- Zr₂O [P3̄1m], neutral native oxygen interstitial (Oᵢ), 27-site supercell, μ_Zr at the Zr-rich limit: DFT-HSE06 (remark: doubtful: it includes the strain energy of another functional's geometry) formation enthalpy 1.17 eV
- VPt6Pd [P4/mmm], neutral Pd vacancy, 32-atom cell, from the pure elements: PET-OMat-S (machine-learned potential) formation enthalpy 0.90 eV
- MgSO₄ [Pmn2₁], neutral missing oxygen atom (v_O) (site 1 of 3), 24-atom cell, chemical potentials of the pure elements: DFT-HSE06 formation enthalpy 2.81 eV
- Ti₄GaAlN₂ [P6̄m2], neutral missing titanium atom (v_Ti) (site 1 of 2), 32-atom cell, chemical potentials of the pure elements: r2SCAN+rVV10 (remark: doubtful: it includes the strain energy of another functional's geometry) formation enthalpy 3.74 eV
- Co4InSe8 [F-43m], neutral In-on-Co antisite, 26-atom cell, from the pure elements: DFT-HSE06 (remark: doubtful: it includes the strain energy of another functional's geometry) formation enthalpy 0.20 eV
- MgScPtCu [F-43m], neutral Pt vacancy, 32-atom cell, from the pure elements: DFT-PBEsol formation enthalpy 2.66 eV
- SrPt₅Sb [P1̄], neutral antisite platinum on the antimony sublattice (Pt_Sb), 42-atom cell, chemical potentials of the pure elements: WC (remark: doubtful: it includes the strain energy of another functional's geometry) formation enthalpy 2.13 eV
- RhAl₃ [P4₂/mnm], neutral antisite rhodium on the aluminum sublattice (Rh_Al) (8-fold site), 32-site supercell, μ_Rh at the Rh-rich limit: rev-vdW-DF2 (remark: doubtful: it includes the strain energy of another functional's geometry) formation enthalpy -1.09 eV
- W3VS7Se [Pm], neutral S vacancy (site 1 of 7), 24-atom cell, from the pure elements: rVV10 formation enthalpy 3.12 eV
- Ge₃Si [I4̄2d], neutral native silicon interstitial (Siᵢ), 64-site supercell, μ_Ge at the Ge-rich limit: optB88-vdW (remark: doubtful: it includes the strain energy of another functional's geometry) formation enthalpy 4.05 eV
- KGaCr₂O₈ [C2/m], neutral native potassium interstitial (Kᵢ), 36-atom cell, chemical potentials of the pure elements: DFT-r2SCAN (remark: doubtful) formation enthalpy -2.13 eV
- PtAu2Zn [P4/mmm], neutral Zn vacancy, 32-atom cell, from the pure elements: DFT-PBEsol formation enthalpy 1.59 eV
- Ru2CoNi2Al5 [P4/mmm], neutral Ni vacancy, 40-atom cell, from the pure elements: optPBE-vdW (remark: doubtful: it includes the strain energy of another functional's geometry) formation enthalpy 1.37 eV
- CdS [R3m], neutral S vacancy (site 3 of 3), 24-atom cell, S-rich: r2SCAN+D3(BJ) formation enthalpy 3.25 eV
- Sr₃RhN₃ [P6₃/m], neutral missing rhodium atom (v_Rh), 28-atom cell, chemical potentials of the pure elements: DFT (LDA) (remark: doubtful: it includes the strain energy of another functional's geometry) formation enthalpy 3.79 eV
- Zr₃NbAl₁₂ [P4mm], neutral antisite zirconium on the aluminum sublattice (Zr_Al) (site 1 of 8), 64-atom cell, chemical potentials of the pure elements: r2SCAN+SOC formation enthalpy 0.79 eV
- AuCu₂GaTe₄ [I4̄2m], neutral missing tellurium atom (v_Te), 32-atom cell, chemical potentials of the pure elements: DFT-PBEsol formation enthalpy 1.75 eV
- SrMgAlSn₂ [I4̄m2], neutral native tin interstitial (Snᵢ), 45-atom cell, chemical potentials of the pure elements: r2SCAN+D3(BJ)+SOC (remark: doubtful: it includes the strain energy of another functional's geometry) formation enthalpy 1.71 eV
- PtAuBi6 [C2/m], neutral Au vacancy, 32-atom cell, from the pure elements: DFT-HSE06 (remark: doubtful: it includes the strain energy of another functional's geometry) formation enthalpy 0.54 eV
- HfTi₅C₃N₃ [P4mm], neutral missing nitrogen atom (v_N) (site 2 of 3), 48-atom cell, chemical potentials of the pure elements: DFT-r2SCAN formation enthalpy 3.05 eV
- HfZr₂NbN₄ [I4̄m2], neutral antisite niobium on the zirconium sublattice (Nb_Zr) (site 1 of 2), 32-atom cell, chemical potentials of the pure elements: DFT-r2SCAN (remark: doubtful) formation enthalpy 1.53 eV
- HfNb₂TiO₈ [Pm], neutral missing niobium atom (v_Nb) (site 1 of 2), 24-atom cell, chemical potentials of the pure elements: DFT-r2SCAN formation enthalpy 6.44 eV
- HfSnS₂Te₂ [Imma], neutral antisite tin on the hafnium sublattice (Sn_Hf), 24-atom cell, chemical potentials of the pure elements: DFT-PBEsol formation enthalpy 2.80 eV
- TaMo₄ [I4/mmm], neutral missing tantalum atom (v_Ta), 25-site supercell, μ_Ta at the Ta-rich limit: DFT-HSE06 (remark: doubtful: it includes the strain energy of another functional's geometry) formation enthalpy 5.50 eV
- KCuH₂ [I4̄2d], neutral missing potassium atom (v_K), 32-atom cell, chemical potentials of the pure elements: SevenNet-l3i5 (machine-learned potential) formation enthalpy -0.40 eV
- MgScAu4Al2 [R-3m], neutral Au-on-Sc antisite, 32-atom cell, from the pure elements: PET-OMat-S (machine-learned potential) formation enthalpy 2.13 eV
- Mg₇Zn [P6̄m2], neutral missing zinc atom (v_Zn), 48-site supercell, μ_Zn at the Zn-rich limit: SevenNet-0 (machine-learned potential) formation enthalpy 0.65 eV
- Nb₂PtSi₂ [P4/mbm], neutral missing silicon atom (v_Si), 30-atom cell, chemical potentials of the pure elements: rev-vdW-DF2 (remark: doubtful: it includes the strain energy of another functional's geometry) formation enthalpy 1.52 eV
- BaAuSb [P6₃/mmc], neutral missing antimony atom (v_Sb), 24-atom cell, chemical potentials of the pure elements: AM05 (remark: doubtful: it includes the strain energy of another functional's geometry) formation enthalpy 2.63 eV
- InGa₂AlAs₄ [I4̄], neutral antisite gallium on the aluminum sublattice (Ga_Al), 32-atom cell, chemical potentials of the pure elements: DFT-HSE06 (remark: doubtful: it includes the strain energy of another functional's geometry) formation enthalpy 0.33 eV
- HfV₃O₈ [Cm], neutral missing vanadium atom (Va_V) (site 1 of 3), 36-atom cell, chemical potentials of the pure elements: r2SCAN+D3(BJ) (remark: doubtful: it includes the strain energy of another functional's geometry) formation enthalpy 4.68 eV
- Sn₂SSe₃ [Pmn2₁], neutral missing sulfur atom (v_S), 24-atom cell, chemical potentials of the pure elements: vdW-DF2 formation enthalpy 0.78 eV